{"formula": "KYAg8", "sg": "C2/m", "xc": "DFT (PBEsol)", "remark": "doubtful: it includes the strain energy of another functional's geometry", "formation energy [eV/atom]": 0.06}
{"formula": "TiPtS2Se2", "sg": "P-3m1", "xc": "PBE+D3(BJ)", "formation energy [eV/atom]": -0.79}
{"formula": "ZrHfO4 (zirconium hafnium oxide)", "sg": "P-4m2", "xc": "DFT (PBE)", "formation energy [eV/atom]": -3.47}
{"formula": "PdPtGeSi", "sg": "Pm", "xc": "DFT (PBE)", "formation energy [eV/atom]": -0.49}
{"formula": "Ba2CuH6 (barium copper hydride)", "sg": "Cmce", "xc": "PET-MAD-S 1.6 (machine-learned potential)", "formation energy [eV/atom]": -0.40}
{"formula": "PbSiGe2", "sg": "R3m", "xc": "rSCAN", "remark": "doubtful: it includes the strain energy of another functional's geometry", "formation energy [eV/atom]": 0.23}
{"formula": "TiSn2N4", "sg": "I-42d", "xc": "PET-MAD-S 1.6 (machine-learned potential)", "formation energy [eV/atom]": -0.38}
{"formula": "AuInCl4 (gold indium chloride)", "sg": "R-3m", "xc": "PBE+D3(BJ)", "formation energy [eV/atom]": -0.64}